First-principles data

With harmonic transition-state theory on optB88-vdW//rev-vdW-DF2, we obtain for dissociation of adsorbed cyclo[CH₂CH₂CH₂CH₂CH₂CH₂] into cyclo[CH₂CH₂CH₂CH₂CH₂CH]* and H* on Rh(211) (remark: the same calculation in rev-vdW-DF2 missed its lab check on barriers) a log10 of the forward rate constant in s⁻¹ (200 °C) of 7.8, a log10 of the forward rate constant in s⁻¹ (300 °C) of 8.7, a log10 of the forward rate constant in s⁻¹ (400 °C) of 9.2, a log10 of the backward rate constant in s⁻¹ (300 °C, per site at unit coverages) of 7.2 and a log10 of the reaction probability per collision from the gas (300 °C) of 0.0. Calculations on the reaction CHCHO* → CCHO* + H* on Mo(321) with harmonic transition-state theory on RPBE//rev-vdW-DF2 yield a log10 of the forward rate constant in s⁻¹ (200 °C) of 9.2, a log10 of the forward rate constant in s⁻¹ (300 °C) of 9.9, a log10 of the forward rate constant in s⁻¹ (400 °C) of 10.4 and a log10 of the backward rate constant in s⁻¹ (300 °C, per site at unit coverages) of 4.3. With harmonic transition-state theory on rev-vdW-DF2, we obtain for the dissociation step *CHCHCHC → *CHCHC + *CH on the Al-terminated (001) facet of theta-phase CuAl₂ (remark: this method missed its lab check on barriers) a log10 of the forward rate constant in s⁻¹ (200 °C) of 1.2, a log10 of the forward rate constant in s⁻¹ (300 °C) of 3.3, a log10 of the forward rate constant in s⁻¹ (400 °C) of 4.8 and a log10 of the backward rate constant in s⁻¹ (300 °C, per site at unit coverages) of 0.1. Calculations on AlH₂Cl(ads) → AlH₂(ads) + Cl(ads) on CoAl(110) with mixed Al/Co termination with harmonic transition-state theory on optB88-vdW//rev-vdW-DF2 (remark: the same calculation in rev-vdW-DF2 missed its lab check on barriers) yield a log10 of the forward rate constant in s⁻¹ (200 °C) of 3.1, a log10 of the forward rate constant in s⁻¹ (300 °C) of 4.7, a log10 of the forward rate constant in s⁻¹ (400 °C) of 5.8, a log10 of the backward rate constant in s⁻¹ (300 °C, per site at unit coverages) of 9.9 and a log10 of the reaction probability per collision from the gas (300 °C) of 0.0. Calculations on the reaction cyclo[C(CC)CHCHC(CH2)CHCH]* + O* → cyclo[C(CC)CHCHC(CH)CHCH]* + OH* on Ru(0001) with harmonic transition-state theory on rev-vdW-DF2 (remark: this method missed its lab check on barriers) yield a log10 of the forward rate constant in s⁻¹ (200 °C, per site at unit coverages) of -2.9, a log10 of the forward rate constant in s⁻¹ (300 °C, per site at unit coverages) of -0.1, a log10 of the forward rate constant in s⁻¹ (400 °C, per site at unit coverages) of 1.9 and a log10 of the backward rate constant in s⁻¹ (300 °C, per site at unit coverages) of 5.9. Calculations on dissociation of adsorbed cyclo[CCH(O)CH₂CH₂CHCHCH₂CH₂] into cyclo[CCH(O)CH₂CH₂CCHCH₂CH₂]* and H* on Ir(111) with harmonic transition-state theory on rev-vdW-DF2 (remark: this method missed its lab check on barriers) yield a log10 of the forward rate constant in s⁻¹ (200 °C) of 13.0, a log10 of the forward rate constant in s⁻¹ (300 °C) of 13.1, a log10 of the forward rate constant in s⁻¹ (400 °C) of 13.1 and a log10 of the backward rate constant in s⁻¹ (300 °C, per site at unit coverages) of 7.3. Calculations on the reaction Ti(CH2)* → Ti* + CH2* on Al-terminated γ-TiAl(110) with harmonic transition-state theory on r²SCAN+rVV10//rev-vdW-DF2 (remark: the same calculation in rev-vdW-DF2 missed its lab check on barriers; the saddle has no imaginary mode on a rigid slab; the energy of spin polarization is rev-vdW-DF2's; the barrier may be too low, as DFT didn't follow the whole path; the slab's lower magnetic state isn't used) yield a log10 of the forward rate constant in s⁻¹ (200 °C) of 2.1, a log10 of the forward rate constant in s⁻¹ (300 °C) of 4.0 and a log10 of the forward rate constant in s⁻¹ (400 °C) of 5.4. Calculations on loss of one H atom from adsorbed CH₃NCH to the surface, forming CH₃NC* and H*, on Al-terminated RuAl(100) with harmonic transition-state theory on optB88-vdW//rev-vdW-DF2 (remark: the same calculation in rev-vdW-DF2 missed its lab check on barriers) yield a log10 of the forward rate constant in s⁻¹ (200 °C) of 2.8, a log10 of the forward rate constant in s⁻¹ (300 °C) of 4.5, a log10 of the forward rate constant in s⁻¹ (400 °C) of 5.8 and a log10 of the backward rate constant in s⁻¹ (300 °C, per site at unit coverages) of 9.9. Calculations on the reaction AlH(CH₃)₂F* + TiF₃* → Al(CH₃)₂F* + TiHF₃* on the Al-terminated Al₃Ti(110) surface with harmonic transition-state theory on rev-vdW-DF2 (remark: this method missed its lab check on barriers) yield a log10 of the forward rate constant in s⁻¹ (200 °C, per site at unit coverages) of 10.3, a log10 of the forward rate constant in s⁻¹ (300 °C, per site at unit coverages) of 10.7, a log10 of the forward rate constant in s⁻¹ (400 °C, per site at unit coverages) of 11.0 and a log10 of the backward rate constant in s⁻¹ (300 °C, per site at unit coverages) of 6.7. Calculations on loss of one H atom from adsorbed CH₃CH(CH₃)NH to the surface, forming CH₃CH(CH₃)N* and H*, on Si-terminated NiSi₂(111) with harmonic transition-state theory on optB88-vdW//rev-vdW-DF2 (remark: the same calculation in rev-vdW-DF2 missed its lab check on barriers) yield a log10 of the forward rate constant in s⁻¹ (200 °C) of -3.9, a log10 of the forward rate constant in s⁻¹ (300 °C) of -1.1, a log10 of the forward rate constant in s⁻¹ (400 °C) of 0.9 and a log10 of the backward rate constant in s⁻¹ (300 °C, per site at unit coverages) of 6.7. Calculations on the surface reaction CH₃NH_ads → CH₃N_ads + H_ads on single-crystal Co(0001) with harmonic transition-state theory on r²SCAN+rVV10//rev-vdW-DF2 (remark: the same calculation in rev-vdW-DF2 missed its lab check on barriers) yield a log10 of the forward rate constant in s⁻¹ (200 °C) of 8.3, a log10 of the forward rate constant in s⁻¹ (300 °C) of 9.2, a log10 of the forward rate constant in s⁻¹ (400 °C) of 9.8 and a log10 of the backward rate constant in s⁻¹ (300 °C, per site at unit coverages) of 4.3. Calculations on the reaction cyclo[CH(SiI)CHCHCHCH]* → (Cp)* + SiI* on Si-terminated PtSi(011) (axes b < a < c) with harmonic transition-state theory on rev-vdW-DF2 (remark: this method missed its lab check on barriers) yield a log10 of the forward rate constant in s⁻¹ (200 °C) of 6.7, a log10 of the forward rate constant in s⁻¹ (300 °C) of 7.9, a log10 of the forward rate constant in s⁻¹ (400 °C) of 8.8 and a log10 of the backward rate constant in s⁻¹ (300 °C, per site at unit coverages) of 10.3. With harmonic transition-state theory on RPBE//rev-vdW-DF2, we obtain for surface decomposition of SiHBr₃* to SiHBr₂* + Br* on the Si termination of tetragonal-phase WSi₂(112) (remark: the reactant is unbound in this method, so this means little) a log10 of the forward rate constant in s⁻¹ (200 °C) of 7.3, a log10 of the forward rate constant in s⁻¹ (300 °C) of 8.2 and a log10 of the forward rate constant in s⁻¹ (400 °C) of 8.9. Calculations on the conversion of adsorbed Mo(NH)F to adsorbed Mo(HF)N on Mo/N-terminated β-Mo₂N(001) with harmonic transition-state theory on optB88-vdW//rev-vdW-DF2 (remark: the same calculation in rev-vdW-DF2 missed its lab check on barriers; the barrier may be far too high, as the path may not begin at the reactant's lowest pose) yield a log10 of the forward rate constant in s⁻¹ (200 °C) of -11.8, a log10 of the forward rate constant in s⁻¹ (300 °C) of -7.4, a log10 of the forward rate constant in s⁻¹ (400 °C) of -4.3 and a log10 of the backward rate constant in s⁻¹ (300 °C) of 9.4. With harmonic transition-state theory on optB88-vdW//rev-vdW-DF2, we obtain for the reaction Ni(dmap)2* → Ni(CH3N(CH3)CH2C(CH3)O)(dmap)* + H* on Al/Ni-terminated NiAl(110) (dmap: 1-dimethylamino-2-propoxide) (remark: the same calculation in rev-vdW-DF2 missed its lab check on barriers) a log10 of the forward rate constant in s⁻¹ (200 °C) of -1.1, a log10 of the forward rate constant in s⁻¹ (300 °C) of 1.4, a log10 of the forward rate constant in s⁻¹ (400 °C) of 3.1, a log10 of the backward rate constant in s⁻¹ (300 °C, per site at unit coverages) of -2.4 and a log10 of the reaction probability per collision from the gas (300 °C) of 0.0. Calculations on the reaction NH2* + O* → NH* + OH* on Ru/Si-terminated CsCl-type RuSi(110) with harmonic transition-state theory on RPBE//rev-vdW-DF2 (remark: a lower minimum lies just before the saddle) yield a log10 of the forward rate constant in s⁻¹ (200 °C, per site at unit coverages) of 6.4, a log10 of the forward rate constant in s⁻¹ (300 °C, per site at unit coverages) of 7.5 and a log10 of the forward rate constant in s⁻¹ (400 °C, per site at unit coverages) of 8.3.